compound	symmetry	case	method	remark	result
clean (0001) facet of Ru	-	reaction [C4H7O2]* + Hf(NMe2)4 → NMe2* + [C4H7O2]Hf(NMe2)3* (Hf(NMe2)4 = tetrakis(dimethylamido)hafnium) at a full inhibitor layer of butanoic acid (bound by nPrCOOH → C4H7O2* + ½ H2; 6.3 per nm²), 10 Pa gas pressure, 1.57 nm² cell	transition-state theory on rev-vdW-DF2//r²SCAN+rVV10	not checked against measurements; a surface atom is drawn up, over an unknown barrier; from a constrained structure, not a true saddle; its electronic state is in doubt; with estimated vibrations	common logarithm of the forward reaction rate coefficient (per second, from the adsorbed state) at 250 °C -79.3
InGaZnO4 quenched into the amorphous state at 270 K ps⁻¹	-	O atom (of a hydroxyl; neighbours In at 2.15 Å (which has 5 O), In at 2.18 Å (6 O), In at 2.43 Å (7 O); H at 0.978 Å; 0.98 Å from the defect) at interstitial H (charge +1; as a hydroxyl; nearest metals In at 2.6 Å, In at 2.7 Å, In at 2.8 Å, Ga at 2.8 Å and Zn at 2.9 Å)	LAK on r²SCAN geometries	such values missed their lab check; a learned potential made the glass; includes a lasting rearrangement of the glass	oxygen-17 quadrupolar coupling C_Q -5.52 MHz; quadrupolar asymmetry parameter ηQ 0.50
elemental silicon (Si)	-	Tl substitutional, charge 0, spin 1/2, about C3v symmetry, nucleus: Si with 4 Si at 2.35 to 2.36 Å, 7.89 Å from the atom with the most spin, mean of 3 alike	PBEsol on HSE06 geometries	probably depends on the cell's size	Voronoi atomic spin population ρ 0.010 electrons
hydroxylated α-cristobalite SiO2(101) (4.9 OH/nm², single silanols)	-	etch step (*O)Si(CH3)3 + H2O(g) → *OH + Si(CH3)3(OH)(g) (H2O breaking the last Si-O back bond), periodic slab with a lateral area of 1.63 nm²	RPBE//r²SCAN+rVV10	r2SCAN+rVV10 missed its lab check on barriers	activation barrier relative to the adsorbed reactants 1.60 eV; transition-state energy relative to the separated reactants 1.47 eV; activation energy of the reverse reaction starting from the adsorbed products 1.77 eV
wolfram (W)	Im-3m	Sb replacing W at the peak of the γ-surface path for a 1/2[11-1] displacement on (112)	r²SCAN	not checked against measurements	ΔE_seg (site adjacent to the fault plane, nearest position, negative = segregation favored) -1.377 eV
HfO2(-111) (monoclinic, clean surface)	-	Mo atom (bonded to 2 O and 2 Cl, and to 2 O of the surface) of intact adsorbed MoO2Cl2, areal coverage of 0.76 per square nanometer	r²SCAN on r²SCAN+rVV10 geometries	less sure, as electrons probably drifted into a level that the hole pulls down	q_Bader(Mo) with the core hole (hole charge included) 2.27 e; ΔN_Bader of the adsorbate (core-hole state minus ground state, overestimates charge transfer) 0.56
fluorinated α-Al2O3(0001), with 5.1 terminal F and 5.1 bridging F per nm²	-	recoil ejection of AlF from the surface, kick along the outward normal to the group AlF as a whole, which has 2 Al-O and 1 Al-F bonds to the surface and whose Al lies 1.61 Å below the highest atom, 1.37 nm² cell at 0 K	r²SCAN molecular dynamics	not checked against measurements; the threshold for a recoil of one of its atoms alone could be quite different	min. recoil energy required for ejection 13.5 eV; minimum recoil energy for ejection over the removal energy at frozen geometry 1.26
reaction Si(CH3)2(N(CH3)2)* → Si(CH3)(N(CH3)2)* + CH3* on Mo(110)	-	-	RPBE//rev-vdW-DF2	not checked against measurements	ΔE of reaction with adsorbates at infinite separation -0.38 eV